{"formula": "GaAs", "case": "Si–C complex (Si_Ga–C_As), defect charge 0, point group C3v", "xc": "PBEsol at r2SCAN's lattice", "length of the C–Si bond at the defect center in a supercell of 64 lattice sites with single-k-point sampling [Å]": 1.919}